First-principles data

Formula & System & Functional & Remark & Core-level O 1s binding energy (from the vacuum level of the adsorbate-free surface, calibrated to one measured line) [eV] & Core-level O 1s binding-energy shift (relative to the substrate's own line) [eV] \\
\hline
clean (001) face of HfO$_{2}$ in the monoclinic phase & surface O atom (bonded to 2 Hf, and to Si of the adsorbate; 0.3 Å above the adsorbate-free surface's top heavy atom) beside reacted Si2Cl6 (split into Cl4Si2 (on O) and 2 × Cl (on Hf)), adsorption density 0.95 nm⁻² & PBEsol ΔSCF on r2SCAN+rVV10 geometries & its lab check passed, but had no case like this; the surface is metastable, as it has a lower form; other products may be lower & 536.76 & 0.58 \\
silanol-terminated SiO$_{2}$ (α-cristobalite, (101) face) with 4.9 single ≡Si–OH sites per nm² & surface O atom (bonded to Si, and to Mo of the adsorbate; 0.4 Å below the adsorbate-free surface's top heavy atom) beside the adsorbed product of the step O-Mo(NMe2)3* + H2O → O-Mo(NMe2)2(OH)* + HNMe2 (earlier: Mo(NMe2)4 binds at O-H and loses NMe2 as HNMe2), adsorption density 0.61 nm⁻² & HSE06 ΔSCF on r2SCAN+rVV10 geometries & its lab check passed, but had no case like this; not fully relaxed in its magnetic state; the product may have lower forms & 536.61 & -1.34 \\
hydroxylated ($\bar{1}$11) face of monoclinic-phase ZrO$_{2}$ bearing 4.5 bridging OH groups per square nanometer & surface O atom (bonded to H and Zr, and to P of the adsorbate; 0.5 Å above the adsorbate-free surface's top heavy atom) beside reacted PCl3 (split into ClP (on O) and 2 × Cl (on Zr)), adsorption density 0.75 nm⁻² & HSE06 ΔSCF on r2SCAN+rVV10 geometries & its lab check passed, but had no case like this; other products may be lower & 537.79 & 3.15 \\